Computed values

Crystal & System & Functional & Remark & Result \\
\hline
a-InGaZnO$_4$ & O atom (bonded to 1 In, 1 Ga and 1 Zn; 2.64 Å from the defect) at an O vacancy holding one H (charge +1; as H on metal; the missing O was bonded to 1 In, 2 Ga and 1 Zn; nearest metals Ga at 1.9 Å, Zn at 2.1 Å, In at 2.3 Å, Ga at 2.5 Å and Ga at 2.9 Å) & r2SCAN & such values missed their lab check; a learned potential made the glass & ¹⁷O quadrupole coupling constant (C_Q) 4.68 MHz; electric-field-gradient (EFG) asymmetry η 0.33 \\
amorphous SiO$_2$ surface at a coverage of 4.1 Si-CH$_3$ groups per nm² & C atom (in a molecule with no bond to the surface; bonded to 2 H and 2 C) of intact adsorbed (3-aminopropyl)triethoxysilane, coverage 0.69 per nm² & r2SCAN ΔSCF on r2SCAN+rVV10 geometries & its lab check passed, but had no case like this; one small patch, and a learned potential made the glass & C 1s XPS binding energy referred to the vacuum level of the surface before adsorption and calibrated to a single measured peak 289.23 eV \\